DFT results

the reaction CN* → C* + N* on Al/Cu-terminated η2-CuAl(001) (axes b < c < a); rev-vdW-DF2 (remark: this method missed its lab check); Ea from the adsorbed reactant: 2.76 eV
amorphous In-Ga-Zn-O (In:Ga:Zn = 10:1:1), In atom (bonded to 6 O; to 5 O without the defect; 2.84 Å from the defect) at two interstitial H from a split H2 (charge 0; as one H on metal and a hydroxyl; the metals nearest to either H are In at 1.9 Å, In at 2.0 Å, In at 2.5 Å, In at 2.6 Å and In at 2.7 Å); r²SCAN (remark: not checked against measurements; a learned potential made the glass; with the core hole its sign may differ); initial-state chemical shift of the In 1s binding energy from its mean in the defect-free film: -0.14 eV; In 1s binding energy shift without final-state effects, relative to the same atom in the absence of the defect: 0.26 eV
amorphous HfO2 film on amorphous Al2O3, O atom (bonded to 4 Al at 1.81 to 2.04 Å; 4.4 Å from the defect's centre; 4.1 Å into the amorphous Al2O3 from the interface) at an O vacancy (charge +2; 3.1 Å into the amorphous Al2O3 from the interface) in a stack; r2SCAN ΔSCF on HSE06 geometries (remark: atoms' shifts narrowly missed their lab check; one small model of the interface; atoms move off their sites; the defect has rebonded away from its first site); core-level shift (CLS) of O 1s from its mean binding energy inside the pristine (defect-free) amorphous Al2O3: 1.52 eV
amorphous gallium-zinc oxide (5:1 Ga:Zn), O atom (of a hydroxyl; neighbours Ga at 1.89 Å (which has 4 O), Ga at 1.89 Å (4 O); H at 0.973 Å; 0.97 Å from the defect) at interstitial H (charge +1; as a hydroxyl; nearest metals Ga at 2.4 Å, Ga at 2.4 Å, Ga at 2.8 Å, Ga at 3.0 Å and Ga at 3.1 Å), 1 eV broadening, energy scale calibrated to ZnO's measured peak; LAK with a full core hole on r2SCAN geometries (remark: such values missed their lab check; a learned potential made the glass); photon energy at which the O K-edge absorption cross section first reaches 0.25 Mb: 534.89 eV; centroid energy of the O K-edge absorption spectrum between 528 and 548 eV: 539.51 eV; energy of the sole O K-edge XANES peak: 537.1 eV
hexagonal La2O3, aluminum-germanium pair (Al_La–Ge_La), charge -1, C1 but nearly Cs symmetry, local vibrational mode: the 3rd highest of 4, mainly a stretch of O-Al; PBEsol at r2SCAN's lattice (remark: its lab check passed, but had no case like this); wave number within the harmonic approximation: 629 cm⁻¹
rock-salt AlN with 12.5% of the cations replaced by Mg and 4.17% of the N atoms removed for charge neutrality, stress-free, one quasi-random Al42Mg6N46 cell; HSE06 on r2SCAN+rVV10 geometries (remark: not checked against measurements); highest occupied level relative to that of the wurtzite phase, aligned at the anions: 0.51 eV; conduction band minimum relative to that of the wurtzite phase, anion-aligned: 0.65 eV
α-cristobalite SiO2(101) with 4.9 single silanols per nm², band of the O-H stretch of OH bonded to Hf and Si (one mode per cell) at the reacting site before the step O-Hf(OMe)3* + H2S → O-Hf(OMe)2(SH)* + MeOH (earlier: Hf(OMe)4 monomer binds at O-H and loses OMe as MeOH), 1.6 nm² cell; PBEsol (remark: not checked against measurements); IR intensity per cell with the field normal to the surface: 43 km/mol
chlorinated α-Al2O3(0001), 5.1 Cl (terminal) and 5.1 OH (bridging) per square nanometre, reaction O-H* + InMe3 → O-InMe2* + CH4 (first ligand exchange), 1.37 nm² cell; RPBE//r2SCAN+rVV10 (remark: not checked against measurements); energy of the separated products relative to the separated reactants: 0.28 eV